Relaxed structures from a DFT study of F on C's site at the Si core of the 90° Shockley partial in SiC (F-43m)

They can include metastable forms and reference structures, such as a clean host or a free molecule. Learned potentials proposed many of the starting structures, and made any amorphous part.

The defect in the dipole's cell (C287FSi288, net moment 1 μB), relaxed in r2SCAN:
576
Lattice="15.0888 -15.1411 0.0158 16.9147 15.1411 -0.0209 0 0 12.3218" pbc="T T T"
C 8.443 -7.895 0.011
C 13.823 -7.883 0.007
C 19.139 -7.872 0.006
Si 15.607 -7.255 0.007
Si 20.906 -7.254 0.005
C 15.642 -5.364 0.01
C 20.926 -5.381 0.011
Si 22.698 -4.784 0.026
Si 12.077 -4.711 0.013
Si 17.429 -4.735 0.009
C 22.751 -2.899 0.027
C 27.846 -2.915 0.007
C 12.166 -2.808 0.029
C 17.533 -2.846 0.009
Si 14.009 -2.196 0.023
Si 19.332 -2.222 -0.001
C 2.63 -0.31 0.02
C 14.235 -0.307 0.046
Si 16.063 0.325 0.016
C 16.266 2.212 0.011
C 27.272 2.156 0.003
C 11.077 2.355 -0.001
Si 18.073 2.841 0.002
Si 12.827 2.908 0.01
C 18.149 4.731 0.005
C 23.548 4.676 0.028
C 12.867 4.772 0.012
Si 25.353 5.323 0.001
Si 14.63 5.382 0.008
Si 19.947 5.35 0.007
C 9.34 7.247 0.001
C 19.963 7.249 0.002
C 14.635 7.258 0.009
Si 11.104 7.857 0.024
Si 16.4 7.888 0.001
Si 21.754 7.88 0.005
C 16.362 9.775 -0.005
C 21.725 9.783 -0.01
Si 12.827 10.358 0.007
Si 18.126 10.407 -0.011
Si 10.922 0.508 0.108
Si 23.544 2.752 0.066
C 11.081 9.719 0.05
Si 24.522 -2.321 0.172
C 25.057 -0.499 0.606
Si 8.775 0.571 0.785
C 26.592 -0.492 1.314
C 9.385 -2.753 1.434
C 8.464 2.285 1.44
C 13.058 -12.937 1.543
Si 14.821 -12.297 1.545
C 14.742 -10.408 1.546
C 20.041 -10.379 1.532
Si 11.132 -9.809 1.548
Si 16.509 -9.773 1.545
C 11.13 -7.894 1.544
C 16.492 -7.886 1.546
C 21.778 -7.883 1.541
Si 7.537 -7.254 1.55
Si 12.927 -7.254 1.548
Si 18.262 -7.252 1.546
C 18.291 -5.371 1.548
C 7.531 -5.335 1.531
Si 20.065 -4.754 1.55
Si 9.349 -4.695 1.52
C 20.147 -2.87 1.545
C 3.818 -2.823 1.542
Si 5.595 -2.163 1.543
Si 16.687 -2.206 1.547
C 22.169 -0.383 1.492
C 16.924 -0.32 1.536
Si 18.752 0.309 1.505
Si 30.18 0.311 1.507
C 3.278 2.223 1.527
C 18.954 2.196 1.534
Si 20.791 2.799 1.536
Si 5.004 2.887 1.514
Si 10.211 2.954 1.536
C 15.49 4.738 1.549
C 20.842 4.702 1.544
C 26.244 4.66 1.537
C 10.22 4.801 1.542
Si 6.702 5.4 1.511
Si 17.271 5.366 1.545
C 22.659 7.236 1.547
C 17.287 7.257 1.542
Si 19.067 7.885 1.54
C 19.035 9.781 1.532
Si 15.463 10.397 1.536
Si 20.815 10.417 1.53
C 15.373 12.282 1.521
Si 17.112 12.929 1.518
C 16.897 14.82 1.512
Si 23.546 -7.289 1.554
C 12.963 -5.351 1.551
C 23.541 -5.442 1.562
Si 25.291 -4.834 1.628
Si 14.767 -4.73 1.551
C 14.869 -2.837 1.558
Si 21.921 -2.272 1.557
Si 26.965 -2.327 1.555
Si 11.277 -2.142 1.558
C 5.384 -0.267 1.586
Si 3.51 0.337 1.552
Si 13.414 0.342 1.611
C 13.627 2.228 1.562
Si 26.271 2.724 1.55
Si 15.415 2.85 1.553
Si 22.65 5.318 1.567
Si 11.992 5.389 1.552
C 11.988 7.25 1.561
Si 13.749 7.878 1.551
C 13.714 9.753 1.55
C 25.262 -2.992 1.717
C 11.581 -0.26 1.684
C 24.384 2.104 1.657
Si 23.918 0.231 1.87
F 8.467 -0.482 1.996
Si 8.438 -2.631 3.033
C 29.282 -0.336 3.006
Si 21.337 0.267 3.022
Si 27.404 0.265 2.961
Si 7.603 2.929 3.018
C 7.593 4.791 3.037
C 15.726 -12.928 3.082
Si 17.477 -12.29 3.084
C 12.053 -10.425 3.086
C 17.401 -10.405 3.083
Si 13.836 -9.784 3.084
Si 19.156 -9.765 3.078
C 8.44 -7.894 3.093
C 13.823 -7.888 3.085
C 19.134 -7.891 3.083
Si 15.606 -7.257 3.086
Si 20.896 -7.274 3.082
Si 10.239 -7.245 3.083
C 15.643 -5.366 3.088
C 20.903 -5.417 3.089
C 10.265 -5.325 3.071
Si 22.668 -4.844 3.096
Si 6.63 -4.706 3.086
Si 12.076 -4.709 3.091
Si 17.428 -4.736 3.087
C 22.674 -3.018 3.093
C 27.849 -2.9 3.102
C 6.549 -2.764 3.083
C 12.147 -2.803 3.103
C 17.53 -2.849 3.086
Si 2.872 -2.203 3.08
Si 14.01 -2.193 3.098
Si 19.321 -2.225 3.082
C 2.647 -0.312 3.073
C 14.272 -0.308 3.12
C 19.541 -0.337 3.061
Si 0.838 0.321 3.061
Si 16.089 0.323 3.09
C 16.278 2.211 3.086
C 21.656 2.153 3.099
C 27.247 2.161 3.063
C 5.866 2.314 3.062
C 11.022 2.317 3.102
Si 18.081 2.837 3.079
Si 29.037 2.817 3.056
Si 12.797 2.885 3.101
C 18.154 4.73 3.082
C 23.544 4.674 3.128
C 12.853 4.759 3.096
Si 19.951 5.349 3.084
Si 25.352 5.32 3.085
Si 9.347 5.411 3.079
Si 14.623 5.374 3.09
C 19.966 7.25 3.08
C 9.339 7.261 3.086
C 14.631 7.253 3.09
Si 11.109 7.856 3.107
Si 16.398 7.886 3.083
Si 21.758 7.881 3.083
C 11.091 9.706 3.132
C 16.36 9.773 3.076
C 21.739 9.791 3.071
Si 12.828 10.363 3.096
Si 18.125 10.405 3.071
C 18.029 12.295 3.059
Si 14.467 12.918 3.053
Si 6.152 0.465 3.186
Si 23.532 2.753 3.186
Si 24.355 -2.346 3.27
Si 10.752 0.474 3.281
C 23.842 -0.513 3.734
Si 8.387 0.518 4.291
C 22.302 -0.502 4.408
C 26.734 -0.38 4.546
C 13.044 -12.94 4.617
Si 14.815 -12.302 4.62
C 14.738 -10.411 4.624
C 20.041 -10.372 4.622
Si 11.151 -9.786 4.628
Si 16.507 -9.775 4.622
C 11.14 -7.882 4.623
C 16.489 -7.888 4.625
C 21.781 -7.881 4.621
Si 7.54 -7.251 4.639
Si 18.259 -7.255 4.622
Si 23.547 -7.277 4.642
Si 12.933 -7.25 4.624
C 12.969 -5.352 4.625
C 18.285 -5.376 4.627
C 23.543 -5.423 4.649
C 7.536 -5.327 4.637
Si 20.058 -4.766 4.626
Si 9.349 -4.68 4.603
Si 14.771 -4.73 4.629
C 20.132 -2.893 4.625
C 3.805 -2.838 4.62
C 14.878 -2.84 4.63
C 9.398 -2.706 4.632
Si 21.904 -2.328 4.615
Si 26.959 -2.27 4.632
Si 5.567 -2.163 4.626
Si 16.692 -2.204 4.626
C 5.24 -0.285 4.637
C 16.93 -0.318 4.625
Si 3.466 0.333 4.617
Si 18.736 0.314 4.607
Si 30.159 0.309 4.563
C 3.275 2.225 4.608
C 13.642 2.229 4.636
C 18.945 2.203 4.621
C 8.456 2.371 4.574
Si 20.773 2.815 4.624
Si 26.341 2.804 4.635
Si 5.003 2.897 4.607
Si 15.426 2.851 4.628
Si 10.202 2.97 4.633
C 15.495 4.739 4.628
C 20.837 4.714 4.629
C 26.28 4.706 4.62
C 10.222 4.816 4.628
Si 22.645 5.332 4.649
Si 6.707 5.398 4.592
Si 11.993 5.395 4.638
Si 17.275 5.365 4.624
C 22.659 7.246 4.629
C 11.991 7.255 4.646
C 17.288 7.256 4.622
Si 13.752 7.878 4.632
Si 19.068 7.882 4.62
C 13.718 9.75 4.63
C 19.033 9.777 4.612
Si 15.464 10.4 4.616
Si 20.812 10.41 4.61
C 15.372 12.289 4.599
Si 17.114 12.932 4.596
C 16.897 14.824 4.572
Si 25.3 -4.821 4.687
C 25.277 -2.971 4.742
Si 11.298 -2.136 4.658
C 11.622 -0.259 4.74
Si 13.449 0.343 4.667
C 24.558 2.139 4.742
Si 24.988 0.259 4.954
C 7.87 -0.271 5.979
C 10.267 -5.333 6.145
Si 8.325 -2.125 6.104
C 19.629 -0.338 6.107
C 29.364 -0.339 6.119
Si 0.825 0.321 6.146
Si 21.509 0.259 6.052
Si 27.57 0.264 6.078
Si 6.093 0.367 6.15
C 21.689 2.156 6.141
C 5.886 2.26 6.139
Si 29.048 2.828 6.15
Si 7.593 2.951 6.11
C 7.581 4.806 6.136
C 18.032 12.299 6.141
Si 14.472 12.91 6.14
C 15.718 -12.927 6.16
Si 17.468 -12.287 6.158
C 12.057 -10.419 6.168
C 17.4 -10.399 6.161
Si 13.839 -9.779 6.167
Si 19.152 -9.744 6.154
C 8.444 -7.892 6.177
C 13.823 -7.884 6.167
C 19.138 -7.87 6.161
Si 15.607 -7.254 6.167
Si 20.907 -7.252 6.162
Si 10.24 -7.247 6.162
C 15.643 -5.363 6.17
C 20.926 -5.379 6.17
Si 22.698 -4.782 6.187
Si 6.601 -4.704 6.17
Si 12.084 -4.716 6.162
Si 17.429 -4.734 6.168
C 22.751 -2.898 6.189
C 27.846 -2.912 6.168
C 6.533 -2.805 6.157
C 12.188 -2.822 6.166
C 17.533 -2.844 6.167
Si 2.876 -2.2 6.163
Si 14.031 -2.195 6.172
Si 19.332 -2.221 6.158
C 2.639 -0.31 6.16
C 14.306 -0.311 6.181
Si 16.097 0.324 6.164
C 16.281 2.214 6.168
C 27.271 2.156 6.164
C 11.083 2.368 6.169
Si 18.081 2.843 6.162
Si 23.544 2.753 6.227
Si 12.834 2.911 6.174
C 18.154 4.734 6.166
C 23.549 4.677 6.19
C 12.873 4.777 6.176
Si 25.353 5.325 6.165
Si 9.343 5.411 6.162
Si 14.634 5.385 6.171
Si 19.951 5.353 6.167
C 9.339 7.26 6.168
C 14.638 7.262 6.171
C 19.966 7.251 6.163
Si 11.105 7.864 6.187
Si 16.402 7.891 6.163
Si 21.757 7.884 6.166
C 11.081 9.724 6.213
C 16.364 9.777 6.157
C 21.73 9.787 6.154
Si 12.828 10.361 6.168
Si 18.128 10.409 6.152
Si 24.521 -2.321 6.333
Si 10.941 0.516 6.324
C 25.056 -0.498 6.768
Si 8.842 0.518 7.33
C 26.592 -0.491 7.475
C 9.413 -2.741 7.606
C 8.456 2.328 7.631
C 13.058 -12.937 7.701
Si 14.82 -12.296 7.702
C 14.742 -10.406 7.705
C 20.031 -10.359 7.685
Si 11.134 -9.807 7.71
Si 16.509 -9.771 7.703
C 11.131 -7.891 7.705
C 16.492 -7.884 7.706
C 21.774 -7.872 7.702
Si 12.929 -7.254 7.708
Si 18.261 -7.25 7.704
Si 23.544 -7.282 7.718
Si 7.546 -7.236 7.716
C 12.963 -5.352 7.71
C 18.29 -5.368 7.708
C 23.54 -5.437 7.725
C 7.551 -5.302 7.705
Si 20.064 -4.752 7.71
Si 9.367 -4.668 7.665
Si 14.768 -4.729 7.711
C 20.145 -2.868 7.706
C 3.827 -2.815 7.708
C 14.875 -2.836 7.717
Si 21.92 -2.271 7.719
Si 26.965 -2.326 7.716
Si 16.693 -2.203 7.708
Si 5.611 -2.143 7.714
Si 11.337 -2.15 7.694
C 22.167 -0.381 7.655
C 5.333 -0.256 7.728
C 16.938 -0.317 7.699
Si 3.484 0.343 7.697
Si 13.512 0.332 7.733
Si 18.76 0.311 7.667
Si 30.18 0.312 7.663
C 3.263 2.229 7.681
C 13.654 2.225 7.714
C 18.961 2.199 7.696
Si 26.272 2.725 7.712
Si 20.795 2.804 7.698
Si 4.981 2.913 7.662
Si 15.43 2.854 7.71
Si 10.206 2.96 7.697
C 15.498 4.741 7.71
C 20.847 4.708 7.706
C 26.246 4.661 7.699
C 10.222 4.808 7.708
Si 22.655 5.326 7.728
Si 6.694 5.415 7.669
Si 11.992 5.39 7.713
Si 17.277 5.37 7.706
C 22.668 7.249 7.709
C 11.99 7.252 7.723
C 17.291 7.261 7.704
Si 13.749 7.879 7.712
Si 19.072 7.89 7.701
C 13.714 9.754 7.711
C 19.041 9.787 7.695
Si 15.463 10.398 7.697
Si 20.821 10.429 7.692
C 15.372 12.283 7.682
Si 17.111 12.93 7.678
C 16.896 14.822 7.663
Si 25.29 -4.831 7.79
C 11.772 -0.296 7.77
C 24.384 2.105 7.819
C 25.262 -2.989 7.879
Si 23.918 0.233 8.032
C 9.119 -0.283 9.025
Si 27.406 0.265 9.122
C 15.718 -12.927 9.241
Si 17.466 -12.286 9.242
C 12.054 -10.425 9.246
C 17.397 -10.402 9.243
Si 13.837 -9.783 9.246
Si 19.15 -9.757 9.238
C 13.823 -7.886 9.248
C 19.131 -7.886 9.244
Si 15.607 -7.256 9.248
Si 20.893 -7.268 9.244
Si 10.238 -7.236 9.242
C 10.258 -5.31 9.228
Si 6.654 -4.64 9.247
C 6.648 -2.668 9.239
Si 2.867 -2.199 9.238
Si 19.32 -2.223 9.246
Si 8.606 -2.11 9.173
C 2.622 -0.307 9.223
C 19.539 -0.335 9.228
C 29.284 -0.336 9.166
Si 0.825 0.322 9.217
Si 21.336 0.269 9.186
C 11.021 2.243 9.229
C 16.287 2.213 9.249
C 27.248 2.161 9.223
C 5.814 2.37 9.212
Si 18.087 2.841 9.241
Si 29.038 2.817 9.217
Si 12.795 2.861 9.246
Si 7.572 2.963 9.166
C 18.16 4.735 9.244
C 7.579 4.814 9.203
Si 25.354 5.324 9.246
Si 9.342 5.41 9.24
Si 14.62 5.367 9.249
Si 19.957 5.357 9.245
C 14.629 7.248 9.25
C 9.338 7.261 9.249
C 19.977 7.263 9.241
Si 16.397 7.884 9.243
Si 21.772 7.902 9.244
C 16.359 9.771 9.237
C 21.763 9.827 9.232
Si 18.124 10.406 9.232
C 18.026 12.295 9.219
Si 14.467 12.918 9.214
C 8.443 -7.889 9.254
C 15.641 -5.364 9.252
C 20.901 -5.412 9.251
Si 22.667 -4.841 9.258
Si 12.078 -4.706 9.251
Si 17.428 -4.735 9.25
C 22.673 -3.016 9.255
C 27.849 -2.9 9.263
C 12.162 -2.805 9.265
C 17.528 -2.846 9.252
Si 14.021 -2.189 9.261
C 14.302 -0.306 9.288
Si 16.104 0.325 9.258
Si 10.877 0.351 9.261
Si 5.989 0.516 9.315
C 21.656 2.156 9.261
Si 23.533 2.756 9.348
C 12.848 4.741 9.251
C 23.546 4.679 9.289
Si 11.107 7.854 9.268
C 11.09 9.705 9.294
Si 12.827 10.362 9.257
Si 24.355 -2.345 9.431
C 23.842 -0.513 9.896
Si 8.075 0.522 10.283
C 22.302 -0.502 10.57
C 26.735 -0.38 10.707
Si 30.159 0.309 10.727
C 8.435 2.321 10.694
C 16.896 14.824 10.736
C 13.044 -12.94 10.779
Si 14.814 -12.302 10.783
C 14.738 -10.411 10.787
C 20.03 -10.359 10.788
Si 11.152 -9.785 10.787
Si 16.507 -9.776 10.786
C 11.141 -7.879 10.781
C 16.489 -7.888 10.788
C 21.777 -7.875 10.785
Si 18.259 -7.256 10.787
Si 23.546 -7.277 10.803
Si 7.544 -7.239 10.795
Si 12.933 -7.247 10.788
C 18.285 -5.377 10.79
C 23.543 -5.424 10.81
C 7.549 -5.307 10.786
C 12.965 -5.346 10.791
Si 20.058 -4.766 10.789
Si 25.3 -4.822 10.848
Si 9.365 -4.675 10.779
Si 14.768 -4.727 10.794
C 20.132 -2.892 10.788
C 3.807 -2.833 10.773
C 14.872 -2.835 10.802
C 9.406 -2.746 10.767
Si 21.903 -2.327 10.777
Si 26.96 -2.271 10.793
Si 11.291 -2.156 10.82
Si 16.687 -2.204 10.795
Si 5.574 -2.144 10.769
C 5.15 -0.278 10.789
C 16.919 -0.317 10.803
Si 3.411 0.335 10.782
Si 13.436 0.342 10.818
Si 18.731 0.315 10.776
C 3.253 2.229 10.771
C 13.637 2.225 10.792
C 18.943 2.204 10.786
Si 15.422 2.849 10.786
Si 20.773 2.817 10.786
Si 26.342 2.804 10.796
Si 4.973 2.915 10.767
Si 10.194 2.909 10.758
C 15.493 4.737 10.788
C 20.838 4.717 10.79
C 26.282 4.706 10.78
C 10.215 4.773 10.774
Si 22.647 5.336 10.81
Si 6.697 5.408 10.753
Si 11.985 5.376 10.792
Si 17.274 5.365 10.784
C 11.986 7.241 10.803
C 17.288 7.255 10.783
C 22.663 7.254 10.789
Si 13.747 7.871 10.791
Si 19.069 7.885 10.78
C 13.715 9.744 10.79
C 19.035 9.778 10.771
Si 15.462 10.397 10.776
Si 20.813 10.419 10.769
C 15.37 12.287 10.76
Si 17.111 12.931 10.756
C 25.277 -2.971 10.903
C 11.592 -0.27 10.858
C 24.559 2.14 10.903
Si 24.989 0.259 11.115
C 7.772 -0.304 11.907
Si 8.31 -2.147 12.213
Si 21.509 0.258 12.214
Si 27.571 0.263 12.24
Si 7.58 2.948 12.243
C 15.717 -12.928 12.327
Si 17.466 -12.288 12.328
C 12.057 -10.418 12.329
C 17.399 -10.4 12.328
Si 13.839 -9.779 12.329
Si 19.152 -9.747 12.326
Si 10.24 -7.25 12.322
C 10.265 -5.34 12.311
Si 6.596 -4.712 12.323
C 6.521 -2.814 12.314
Si 2.873 -2.2 12.321
C 19.627 -0.34 12.271
C 29.366 -0.339 12.283
Si 0.82 0.32 12.319
Si 6.037 0.356 12.277
C 21.687 2.154 12.302
C 5.875 2.255 12.286
Si 29.048 2.827 12.312
C 7.581 4.795 12.287
Si 9.347 5.394 12.312
C 18.03 12.297 12.3
Si 14.472 12.908 12.302
